compound; symmetry; functional; bulk modulus [GPa]
B4P2AsSb; P-4m2; DFT (r2SCAN); 143
ordered HfS0.5Se0.5Te; P3m1; r2SCAN+rVV10; 31